{"formula": "Co3OCl4", "sg": "#24", "xc": "r2SCAN+U", "atomic volume [A^3/atom]": 24.4}
{"formula": "Ga2CoY", "sg": "#63", "xc": "r²SCAN", "atomic volume [A^3/atom]": 17.1}